Formula  Symmetry  System  Theory  Remark  Result
InGaZnO4  P2/m  Zn on In's site, with its cations ordered, in its lowest form at each charge  hybrid DFT (HSE06)  the supercell may bias an open shell's anisotropy; not checked against measurements  thermodynamic transition level ε(+1/0) relative to the valence band maximum at a hydrostatic volumetric strain of -1.5% 0.109 eV; thermodynamic transition level ε(+1/0) relative to the valence band maximum at a hydrostatic volumetric strain of +1.5% 0.199 eV; CTL (+1/0) referenced to the valence band edge, -2% in-plane biaxial strain on (001) 0.138 eV; thermodynamic transition level ε(+1/0) relative to the valence band maximum, uniaxial stress along [100] giving -1% strain 0.179 eV; thermodynamic transition level ε(+1/0) relative to the valence band maximum, uniaxial stress along [100] giving +1% strain 0.125 eV
diamond cubic Si  Fd-3m  Sn on Si's site next to interstitial C, in its lowest form at each charge  hybrid DFT (HSE06)  -  thermodynamic transition level ε(0/-1) relative to the valence band maximum at a hydrostatic volumetric strain of -1.5% 1.040 eV; thermodynamic transition level ε(0/-1) relative to the valence band maximum at a hydrostatic volumetric strain of +1.5% 1.063 eV; CTL (0/-1) from the valence band edge at -1% strain, [110] uniaxial loading, most favourable orientation 0.975 eV; CTL (0/-1) from the valence band edge at +1% strain, [110] uniaxial loading, most favourable orientation 1.037 eV
cubic gallium arsenide  -  vacancy-O pair (V_Ga–O_As), lowest-energy structure taken separately for each charge  hybrid DFT (HSE06)  -  thermodynamic transition level ε(-1/-2) relative to the valence band maximum at a hydrostatic volumetric strain of -1.5% 0.481 eV; thermodynamic transition level ε(-1/-2) relative to the valence band maximum at a hydrostatic volumetric strain of +1.5% 0.504 eV; charge transition level ε(-1/-2) relative to the VBM at -2% biaxial strain in the (001) plane, most favorable defect orientation 0.480 eV; charge transition level ε(-1/-2) relative to the VBM at +2% biaxial strain in the (001) plane, most favorable defect orientation 0.415 eV; CTL (-1/-2) from the valence band edge at -1% strain, [110] uniaxial loading, most favourable orientation 0.467 eV; CTL (-1/-2) from the valence band edge at +1% strain, [110] uniaxial loading, most favourable orientation 0.475 eV
wurtzite AlN  P63mc  Zr on Al's site next to a vacancy of N, in its lowest form at each charge  hybrid DFT (HSE06)  not checked against measurements  thermodynamic transition level ε(+1/0) relative to the valence band maximum at a hydrostatic volumetric strain of -1.5% 3.293 eV; thermodynamic transition level ε(+1/0) relative to the valence band maximum at a hydrostatic volumetric strain of +1.5% 3.269 eV; CTL (+1/0) referenced to the valence band edge, -2% in-plane biaxial strain on (001) 3.518 eV; CTL (+1/0) referenced to the valence band edge, +2% in-plane biaxial strain on (001) 3.048 eV; CTL (+1/0) from the valence band edge at -1% strain, [100] uniaxial loading, most favourable orientation 3.338 eV; CTL (+1/0) from the valence band edge at +1% strain, [100] uniaxial loading, most favourable orientation 3.211 eV
4H-silicon carbide  P6₃mc, no. 186  H-P pair (Hᵢ–P_Si), lowest-energy structure taken separately for each charge  hybrid DFT (HSE06)  the pair may not be bound; its two charges lie on unlike sites or axes; not checked against measurements  thermodynamic transition level ε(+2/0) relative to the valence band maximum at a hydrostatic volumetric strain of -1.5% 1.346 eV; thermodynamic transition level ε(+2/0) relative to the valence band maximum at a hydrostatic volumetric strain of +1.5% 1.339 eV; CTL (+2/0) referenced to the valence band edge, -2% in-plane biaxial strain on (001) 1.259 eV; CTL (+2/0) from the valence band edge at -1% strain, [100] uniaxial loading, most favourable orientation 1.281 eV; CTL (+2/0) from the valence band edge at +1% strain, [100] uniaxial loading, most favourable orientation 1.316 eV
alpha-alumina  R3̄c, no. 167  Al-site Cu (Cu_Al), lowest-energy structure taken separately for each charge  hybrid DFT (HSE06)  the supercell may bias an open shell's anisotropy; not checked against measurements  thermodynamic transition level ε(-1/-2) relative to the valence band maximum at a hydrostatic volumetric strain of -1.5% 5.230 eV; thermodynamic transition level ε(-1/-2) relative to the valence band maximum at a hydrostatic volumetric strain of +1.5% 5.024 eV; CTL (-1/-2) referenced to the valence band edge, -2% in-plane biaxial strain on (001) 5.320 eV; CTL (-1/-2) referenced to the valence band edge, +2% in-plane biaxial strain on (001) 4.717 eV; CTL (-1/-2) from the valence band edge at -1% strain, [100] uniaxial loading, most favourable orientation 5.182 eV; CTL (-1/-2) from the valence band edge at +1% strain, [100] uniaxial loading, most favourable orientation 5.077 eV
wurtzite gallium nitride  P6₃mc, no. 186  vacancy-Ge pair (V_N–Ge_Ga), lowest-energy structure taken separately for each charge  hybrid DFT (HSE06)  the pair may not be bound; its two charges lie on unlike sites or axes; not checked against measurements  thermodynamic transition level ε(+2/+1) relative to the valence band maximum at a hydrostatic volumetric strain of -1.5% 2.166 eV; thermodynamic transition level ε(+2/+1) relative to the valence band maximum at a hydrostatic volumetric strain of +1.5% 2.239 eV; CTL (+2/+1) referenced to the valence band edge, -2% in-plane biaxial strain on (001) 1.835 eV; CTL (+2/+1) referenced to the valence band edge, +2% in-plane biaxial strain on (001) 2.398 eV; CTL (+2/+1) from the valence band edge at -1% strain, [100] uniaxial loading, most favourable orientation 2.110 eV; CTL (+2/+1) from the valence band edge at +1% strain, [100] uniaxial loading, most favourable orientation 2.232 eV
o-hafnium oxide  Pca2₁, no. 29  N-Al pair (N_O–Al_Hf), lowest-energy structure taken separately for each charge  hybrid DFT (HSE06)  the supercell may bias an open shell's anisotropy; not checked against measurements  thermodynamic transition level ε(+1/-1) relative to the valence band maximum at a hydrostatic volumetric strain of -1.5% 2.391 eV; thermodynamic transition level ε(+1/-1) relative to the valence band maximum at a hydrostatic volumetric strain of +1.5% 2.440 eV; CTL (+1/-1) referenced to the valence band edge, -2% in-plane biaxial strain on (001) 2.348 eV; CTL (+1/-1) referenced to the valence band edge, +2% in-plane biaxial strain on (001) 2.455 eV; thermodynamic transition level ε(+1/-1) relative to the valence band maximum, uniaxial stress along [100] giving -1% strain 2.412 eV; thermodynamic transition level ε(+1/-1) relative to the valence band maximum, uniaxial stress along [100] giving +1% strain 2.414 eV
β-Ga2O3  C2/m  Na on Ga's site, in its lowest form at each charge  hybrid DFT (HSE06)  the supercell may bias an open shell's anisotropy; not checked against measurements  thermodynamic transition level ε(0/-1) relative to the valence band maximum at a hydrostatic volumetric strain of -1.5% 1.366 eV; thermodynamic transition level ε(0/-1) relative to the valence band maximum at a hydrostatic volumetric strain of +1.5% 1.343 eV; CTL (0/-1) referenced to the valence band edge, +2% in-plane biaxial strain on (001) 1.174 eV; thermodynamic transition level ε(0/-1) relative to the valence band maximum, uniaxial stress along [100] giving +1% strain 1.283 eV
A-lanthanum oxide  -  H-Si pair (Hᵢ–Si_La), lowest-energy structure taken separately for each charge  hybrid DFT (HSE06)  not checked against measurements  thermodynamic transition level ε(+2/0) relative to the valence band maximum at a hydrostatic volumetric strain of -1.5% 3.537 eV; thermodynamic transition level ε(+2/0) relative to the valence band maximum at a hydrostatic volumetric strain of +1.5% 3.566 eV; CTL (+2/0) referenced to the valence band edge, -2% in-plane biaxial strain on (001) 3.557 eV; CTL (+2/0) referenced to the valence band edge, +2% in-plane biaxial strain on (001) 3.460 eV; CTL (+2/0) from the valence band edge at -1% strain, [100] uniaxial loading, most favourable orientation 3.528 eV; CTL (+2/0) from the valence band edge at +1% strain, [100] uniaxial loading, most favourable orientation 3.546 eV
periclase (magnesium oxide)  -  Mg-site Mn (Mn_Mg), lowest-energy structure taken separately for each charge  hybrid DFT (HSE06)  the supercell may bias an open shell's anisotropy; not checked against measurements  thermodynamic transition level ε(+2/+1) relative to the valence band maximum at a hydrostatic volumetric strain of -1.5% 1.651 eV; thermodynamic transition level ε(+2/+1) relative to the valence band maximum at a hydrostatic volumetric strain of +1.5% 1.645 eV; charge transition level ε(+2/+1) relative to the VBM at -2% biaxial strain in the (001) plane, most favorable defect orientation 1.493 eV; charge transition level ε(+2/+1) relative to the VBM at +2% biaxial strain in the (001) plane, most favorable defect orientation 1.567 eV; CTL (+2/+1) from the valence band edge at -1% strain, [110] uniaxial loading, most favourable orientation 1.588 eV; CTL (+2/+1) from the valence band edge at +1% strain, [110] uniaxial loading, most favourable orientation 1.587 eV
hafnium silicate (HfSiO₄)  I4₁/amd, no. 141  vacancy-B pair (V_O–B_Si), lowest-energy structure taken separately for each charge  hybrid DFT (HSE06)  the supercell may bias an open shell's anisotropy; not checked against measurements  thermodynamic transition level ε(+1/0) relative to the valence band maximum at a hydrostatic volumetric strain of -1.5% 4.887 eV; thermodynamic transition level ε(+1/0) relative to the valence band maximum at a hydrostatic volumetric strain of +1.5% 4.905 eV; CTL (+1/0) referenced to the valence band edge, -2% in-plane biaxial strain on (001) 4.840 eV; CTL (+1/0) from the valence band edge at -1% strain, [100] uniaxial loading, most favourable orientation 4.924 eV; CTL (+1/0) from the valence band edge at +1% strain, [100] uniaxial loading, most favourable orientation 4.953 eV
C  Fd-3m  Re on C's site, in its lowest form at each charge  hybrid DFT (HSE06)  -  thermodynamic transition level ε(0/-1) relative to the valence band maximum at a hydrostatic volumetric strain of -1.5% 3.239 eV; thermodynamic transition level ε(0/-1) relative to the valence band maximum at a hydrostatic volumetric strain of +1.5% 3.221 eV; charge transition level ε(0/-1) relative to the VBM at -2% biaxial strain in the (001) plane, most favorable defect orientation 3.240 eV; charge transition level ε(0/-1) relative to the VBM at +2% biaxial strain in the (001) plane, most favorable defect orientation 3.043 eV; CTL (0/-1) from the valence band edge at -1% strain, [110] uniaxial loading, most favourable orientation 3.217 eV; CTL (0/-1) from the valence band edge at +1% strain, [110] uniaxial loading, most favourable orientation 3.179 eV
rhombohedral LaAlO3  R-3c  Mg on Al's site, in its lowest form at each charge  hybrid DFT (HSE06)  rough, as the host's stress is far from linear; the supercell may bias an open shell's anisotropy; not checked against measurements  thermodynamic transition level ε(0/-1) relative to the valence band maximum at a hydrostatic volumetric strain of -1.5% 0.279 eV; thermodynamic transition level ε(0/-1) relative to the valence band maximum at a hydrostatic volumetric strain of +1.5% 0.298 eV; CTL (0/-1) referenced to the valence band edge, +2% in-plane biaxial strain on (001) 0.311 eV; CTL (0/-1) from the valence band edge at -1% strain, [100] uniaxial loading, most favourable orientation 0.190 eV; CTL (0/-1) from the valence band edge at +1% strain, [100] uniaxial loading, most favourable orientation 0.260 eV
bixbyite indium oxide  Ia3̄, no. 206  F-C pair (F_O–C_O), lowest-energy structure taken separately for each charge  hybrid DFT (HSE06)  its two charges lie on unlike sites or axes; not checked against measurements  thermodynamic transition level ε(+1/-1) relative to the valence band maximum at a hydrostatic volumetric strain of -1.5% 2.564 eV; thermodynamic transition level ε(+1/-1) relative to the valence band maximum at a hydrostatic volumetric strain of +1.5% 2.508 eV; charge transition level ε(+1/-1) relative to the VBM at -2% biaxial strain in the (001) plane, most favorable defect orientation 2.699 eV; CTL (+1/-1) from the valence band edge at -1% strain, [110] uniaxial loading, most favourable orientation 2.572 eV; CTL (+1/-1) from the valence band edge at +1% strain, [110] uniaxial loading, most favourable orientation 2.569 eV
beta-Si3N4  P63/m  C on Si's site next to O on N's site, in its lowest form at each charge  hybrid DFT (HSE06)  the supercell may bias an open shell's anisotropy; its two charges lie on unlike sites or axes; not checked against measurements  thermodynamic transition level ε(0/-1) relative to the valence band maximum at a hydrostatic volumetric strain of -1.5% 3.909 eV; thermodynamic transition level ε(0/-1) relative to the valence band maximum at a hydrostatic volumetric strain of +1.5% 3.819 eV; CTL (0/-1) referenced to the valence band edge, -2% in-plane biaxial strain on (001) 3.621 eV; CTL (0/-1) referenced to the valence band edge, +2% in-plane biaxial strain on (001) 4.121 eV; CTL (0/-1) from the valence band edge at -1% strain, [100] uniaxial loading, most favourable orientation 3.930 eV; CTL (0/-1) from the valence band edge at +1% strain, [100] uniaxial loading, most favourable orientation 3.973 eV